1. monoclinic Cd2UO5 (space group C2/c, No. 15): r²SCAN number of electrons in occupied 2p states per O atom 4.8, occupied O 2p band center relative to the valence band maximum -2.02 eV
2. Cs2NaBi (space group Cmcm): r²SCAN+rVV10 number of electrons in occupied 5p states per Cs atom 6.0, occupied Cs 5p band center relative to the valence band maximum -9.68 eV, number of electrons in occupied 6s states per Bi atom 1.8, occupied Bi 6s band center relative to the valence band maximum -9.00 eV, number of electrons in occupied 6p states per Bi atom 4.6, occupied Bi 6p band center relative to the valence band maximum -0.38 eV
3. triclinic Ag5Zn2In2 (space group P-1, No. 2): r²SCAN number of electrons in occupied 5p states per In atom 2.6, centroid of the occupied In 5p PDOS (E_F = 0) -3.86 eV
4. cubic IrPS (space group P2_13, No. 198): r²SCAN number of electrons in occupied 5d states per Ir atom 7.9, occupied Ir 5d band center relative to the valence band maximum -2.61 eV, number of electrons in occupied 3p states per P atom 3.3, occupied P 3p band center relative to the valence band maximum -3.84 eV, number of electrons in occupied 3p states per S atom 4.4, occupied S 3p band center relative to the valence band maximum -4.36 eV
5. BiSbTe3 (space group P21/m): r²SCAN+rVV10 number of electrons in occupied 5s states per Te atom 1.9, occupied Te 5s band center relative to the valence band maximum -10.84 eV, number of electrons in occupied 5p states per Te atom 4.3, occupied Te 5p band center relative to the valence band maximum -2.33 eV
6. Sr3Rh6As5 (space group Pmmn): r²SCAN number of electrons in occupied 4d states per Rh atom 8.4, centroid of the occupied Rh 4d PDOS (E_F = 0) -2.83 eV, number of electrons in occupied 4s states per As atom 1.6, centroid of the occupied As 4s PDOS (E_F = 0) -11.94 eV, number of electrons in occupied 4p states per As atom 3.7, centroid of the occupied As 4p PDOS (E_F = 0) -4.20 eV
7. AlB2-type scandium diboride (space group P6/mmm, No. 191): r²SCAN number of electrons in occupied 3d states per Sc atom 1.8, centroid of the occupied Sc 3d PDOS (E_F = 0) -2.65 eV, number of electrons in occupied 2p states per B atom 2.6, centroid of the occupied B 2p PDOS (E_F = 0) -3.62 eV
8. Zr3Ir2PdZn3 (space group P-62m): r²SCAN number of electrons in occupied 4d states per Zr atom 3.2, centroid of the occupied Zr 4d PDOS (E_F = 0) -2.57 eV, number of electrons in occupied 5d states per Ir atom 8.1, centroid of the occupied Ir 5d PDOS (E_F = 0) -3.12 eV, number of electrons in occupied 4d states per Pd atom 9.5, centroid of the occupied Pd 4d PDOS (E_F = 0) -3.46 eV